Calculated properties

Formula; Symmetry; Theory; Result
YPtAg; P-1, No. 2; r2SCAN; "mean Bader basin volume (Y) 14.7 Å³; mean Bader basin volume (Pt) 26.1 Å³; mean Bader basin volume (Ag) 20.6 Å³"
N2S4O2; P-1, No. 2; r²SCAN+rVV10; volume 18 Å³/atom
RbK2Mn2F7; I4/mmm; r²SCAN+U; "elastic constant (C11) 103 GPa; elastic constant (C12) 29.5 GPa; elastic constant (C13) 34.2 GPa; elastic constant (C33) 96.7 GPa; elastic constant (C44) 20.0 GPa; elastic constant (C66) 22.2 GPa"
Li2CaThS4; P2/m, No. 10; r2SCAN; "quadrupole coupling size (Th) 1119 MHz; highest NQR line (Th) 296 MHz"